{"formula": "two-step thermal ALD of PtSi on the Si termination of PtSi(011) (axis convention b < a < c) with the Pt(CH2CHCH2)2 half-cycle followed by the Si3H8 half-cycle", "case": "doses: 10 Pa for 2 s then 100 Pa for 10 s, with 5 s purges", "xc": "a mean-field microkinetic model on r2SCAN+rVV10//rev-vdW-DF2 (worse than guessing on published processes)", "remark": "this model missed its lab check; growth from the precursor alone may be false; the model has no sink for the precursor's carbon, so any that stays limits growth; saturation is unsure, as dense layers rebuild the surface; no growth of PtSi, with solid C favoured; that may be false, as this functional puts deposition too far uphill", "net areal density of Pt atoms added per cycle at 300 °C [atoms/nm²]": 0.00, "net areal density of Si atoms added per cycle at 300 °C [atoms/nm²]": 0.00}
{"formula": "thermal ALD of Pt on Pt(111) from Pt(CH2CHCH2)2, then CH3CH2I, then H2", "case": "doses: 10 Pa for 2 s then 100 Pa for 10 s then 100 Pa for 10 s, with 5 s purges", "xc": "a mean-field microkinetic model on RPBE//rev-vdW-DF2 (worse than guessing on published processes)", "remark": "this model missed its lab check; the precursor already loosens a ligand as it lands; the model has no sink for the precursor's carbon, so any that stays limits growth; self-limited growth, with solid C favoured", "net areal density of Pt atoms added per cycle at 200 °C [atoms/nm²]": 1.2}